CuPt-ordered GaAlAs2 (space group R3m)
functional: an optimally tuned hybrid with spin-orbit coupling
theoretical E_g: 1.82 eV